Computed values

| Formula | Symmetry | System | Method | Specific surface energy [J/m^2] |
|---|---|---|---|---|
| Sr2CaIn2As4 | No. 12 | (110) surface, thickness t = 8.1 Å | DFT (PBEsol) | 0.69 |
| Y4IrAg3 | No. 123 | (110) surface, thickness t = 9.9 Å | PET-OMat-S (machine-learned potential) | 0.83 |